Calculated properties

r2SCAN+rVV10 gives a surface Al atom (bonded to 7 Al, and to F of the adsorbate; 0.3 Å above the adsorbate-free surface's top heavy atom) beside reacted WF6 (split into F5W (on Al) and F (on Al)) on bare Al(111) (coverage 0.91 per nm²) (remark: other products may be lower) a shortest bond length Al-Al of 2.83 Å, a longest bond length Al-Al of 3.01 Å and a bond length Al-F (to the adsorbate) of 1.68 Å.